At the HISS level, Y$_{2}$Zn$_{4}$GaAl$_{3}$ in P-4m2 shows an electronic density of states near the Fermi level (within about 0.4 eV) of 0.223 states/eV per atom.
According to SOGGA, Ga$_{6}$Al$_{2}$N$_{5}$As$_{3}$ in P1 has an electronic density of states near the Fermi level (within about 0.4 eV) of 0.060 states/eV per atom.
At the DFT-HSE06 level, a Si substitutional on Co (Si$_{\mathrm{Co}}$) in Co$_{2}$B in I4/mcm (doped with 6.25% silicon) (remark: doubtful: the cell isn't fully relaxed) shows an electronic density of states near the Fermi level (within about 0.4 eV) of 0.215 states/eV per atom, a spin polarization around the Fermi energy of 7.60 %, a total magnetization of the cell of 20.06 μB and a largest local magnetic moment (spin contribution) of 1.772 μB.
At the DFT-PBEsol level, a neutral O vacancy in Sc3SnO in Pm-3m (35-atom cell) shows an electronic density of states near the Fermi level (within about 0.4 eV) of 0.907 states/eV per atom.
According to MS-B86bl, Ir substituting for Rh in TaNbMoRh in F-43m (1 in 8) has an electronic density of states near the Fermi level (within about 0.4 eV) of 0.864 states/eV per atom.
According to r²SCAN+SOC, a neutral Si monovacancy (V$_{\mathrm{Si}}$) (site 6 of 6) in SnSi$_{3}$C in R3m (40-atom supercell) has an electronic density of states near the Fermi level (within about 0.4 eV) of 0.135 states/eV per atom.
At the DFT-PBEsol level, a neutral Cu monovacancy (V$_{\mathrm{Cu}}$) (site 1 of 2) in SrCu$_{3}$O$_{4}$ in P4/mmm (32-atom supercell) shows an electronic density of states near the Fermi level (within about 0.4 eV) of 0.369 states/eV per atom, a spin polarization around the Fermi energy of 6.85 % and a largest local magnetic moment (spin contribution) of 0.217 μB.
According to DFT-r2SCAN, a neutral Ge monovacancy (V$_{\mathrm{Ge}}$) in ZrWGe in Pnma (24-atom supercell) has an electronic density of states near the Fermi level (within about 0.4 eV) of 0.432 states/eV per atom.
At the DFT-PBEsol level, Nb$_{2}$GaN in P6$_{3}$/mmc shows an electronic density of states near the Fermi level (within about 0.4 eV) of 0.489 states/eV per atom.
According to DFT-r2SCAN, an Ag substitutional on Rh (Ag$_{\mathrm{Rh}}$) in Ca$_{2}$RhNiGe$_{2}$ in P-4m2 (1/4 substitution) has an electronic density of states near the Fermi level (within about 0.4 eV) of 0.680 states/eV per atom.
According to DFT-HSE06, a neutral Si monovacancy (V$_{\mathrm{Si}}$) (next to 1 Ge, 3 Hf, 4 Si and 2 Ti) in Hf$_{2}$Ti$_{2}$GeSi$_{7}$ in C2 (24-atom supercell) has an electronic density of states near the Fermi level (within about 0.4 eV) of 0.348 states/eV per atom.
According to r²SCAN+rVV10, a Pb substitutional on Zr (Pb$_{\mathrm{Zr}}$) (site 2 of 2) in Zr$_{3}$SiO in Cmcm (doped with 16.7% lead) has an electronic density of states near the Fermi level (within about 0.4 eV) of 0.499 states/eV per atom.
According to SCAN+rVV10, a neutral Te-on-S antisite defect (Te$_{\mathrm{S}}$) (site 3 of 3) in Pd$_{4}$Te$_{5}$S$_{3}$ in P3m1 (36-atom supercell) has an electronic density of states near the Fermi level (within about 0.4 eV) of 0.441 states/eV per atom.
According to DFT-PBEsol, AuCu5Sn6 in R-3 has an electronic density of states near the Fermi level (within about 0.4 eV) of 0.330 states/eV per atom.
According to DFT-r2SCAN, Sr3PtSn3 in P-1 has an electronic density of states near the Fermi level (within about 0.4 eV) of 0.402 states/eV per atom.
According to MS-B86bl, Ag substituting for Ni (12-fold site) in TiNi5Si in P4/mmm (1 in 20) has an electronic density of states near the Fermi level (within about 0.4 eV) of 0.518 states/eV per atom.
At the DFT-HSE06 level, a neutral Al-on-Ag antisite (next to 6 Ag, 1 Al and 7 Mg) in Mg3Ag4Al in R-3m (32-atom cell) shows an electronic density of states near the Fermi level (within about 0.4 eV) of 0.212 states/eV per atom.
According to DFT-PBEsol, a Mn substitutional on Ni (Mn$_{\mathrm{Ni}}$) in MgNi$_{2}$P$_{2}$ in I4/mmm (1/10 substitution) has an electronic density of states near the Fermi level (within about 0.4 eV) of 0.445 states/eV per atom.
According to MS1, Sc$_{4}$SiTe$_{3}$ in I4/mmm has an electronic density of states near the Fermi level (within about 0.4 eV) of 0.441 states/eV per atom.
According to HSE12, Ag$_{5}$InSn in P4/mmm has an electronic density of states near the Fermi level (within about 0.4 eV) of 0.311 states/eV per atom.
At the DFT-HSE06 level, Na substituting for Zr in rock-salt ZrC in Fm-3m (1 in 16) shows an electronic density of states near the Fermi level (within about 0.4 eV) of 0.224 states/eV per atom.
According to DFT-PBEsol, an Ag substitutional on Au (Ag$_{\mathrm{Au}}$) in Pd$_{3}$AuBi$_{6}$Sb$_{2}$ in R-3 (1/4 substitution) has an electronic density of states near the Fermi level (within about 0.4 eV) of 0.444 states/eV per atom.
According to DFT-HSE06, Pt substituting for Rh (site 4 of 4) in ScNb2Rh9 in P4/mmm (2.78% Pt) has an electronic density of states near the Fermi level (within about 0.4 eV) of 0.466 states/eV per atom.
At the r²SCAN+SOC level, an Ir substitutional on Cu (Ir$_{\mathrm{Cu}}$) in Cu$_{2}$Al$_{3}$ in P-3m1 (1/12 substitution) shows an electronic density of states near the Fermi level (within about 0.4 eV) of 0.243 states/eV per atom.